[r2SCAN on HSE06 geometries] wurtzite AlN, substitutional platinum impurity at the aluminum site, charge +1, spin 1, about C3v symmetry, nucleus: Al with 4 N at 1.87 to 1.89 Å, 3.18 Å from the atom with the most spin, mean of 6 alike: ²⁷Al C_Q = -2.53 MHz, Voronoi spin population of the atom = 0.013 electrons
[HSE06] alpha-Al2O3, silicon–silicon defect pair (Si_Al–Si_Al), charge +1, spin 1/2, about C1 symmetry, nucleus: Al with 6 O at 1.84 to 1.98 Å, 3.36 Å from the atom with the most spin (remark: this charge is never the stable one): ²⁷Al C_Q = 2.79 MHz, electric field gradient asymmetry parameter = 0.19, Voronoi spin population of the atom = 0.005 electrons, net s-electron spin within the atom's projector augmented-wave sphere = 0.002 electrons, PAW-sphere p spin population of the atom = 0.002 electrons, d-projected spin magnetization within the atom's PAW sphere = 0.001 electrons